Simulation summary

We ran r2SCAN+D3(BJ) on TiNb2MoS8 [Imm2, no. 44] (P = 1.5 GPa) and found that its D(E) averaged from about 0.4 eV below to about 0.4 eV above E_F is 0.607 states/eV per atom.

We ran MACE-MPA-0 (machine-learned potential) on Sc2In2AlN5 [R3m, no. 160] (ordered R3m structure with 12% unlike-atom pairs) and found that its bulk modulus is 195 GPa.

We ran vdW-DF3-opt2 on TlZnSbBr6 [P312] and found that its theoretical band gap E_g is 2.5 eV.

We ran SevenNet-0 (machine-learned potential) on NbRu2Fe [P4/mmm] and found that its formation enthalpy is -0.2 eV/atom.

We ran GGA-PBEsol on Rb2CuBrCl2I [Amm2, no. 38] (remark: not the ground state; doubtful: two programs disagree under PBEsol) and found that its magnetic moment per atom is 0.1 μ_B/atom.

When C16 Al2Cu is calculated with HSE06 hybrid DFT (remark: doubtful: the k-mesh, or the interpolation on it, may be too coarse), the D(E) averaged from about 0.2 eV below to about 0.2 eV above E_F is 0.280 states/eV per atom.

We ran SevenNet-0 (machine-learned potential) on SrCu3Al2 [P6/mmm] and found that its volume per atom is 17 Å³ per atom.

When Pb7S3SeTe3 [R3m] (-3% biaxial strain in the (10-10) plane) is calculated with SevenNet-0 (machine-learned potential), the volume per atom is 30 Å³ per atom.

When double perovskite Ca3WO6 (uniaxial strain ε = +2.4% along [100]) is calculated with MS2 (remark: doubtful), the harmonic mean of the directional hole effective masses is 4.082 m_e.

We ran MACE-MPA-0 (machine-learned potential) on CoNi2Pd [P4/mmm, no. 123] and found that its volume per atom is 12 Å³ per atom.

When Hf2N2Se [P-3m1, no. 164] is calculated with HSE06 hybrid DFT, the volume per atom is 15 Å³ per atom.

We ran GGA-PBEsol on BaAg2GeSi [I4mm, no. 107] and found that its D(E) averaged from about 0.2 eV below to about 0.2 eV above E_F is 0.363 states/eV per atom.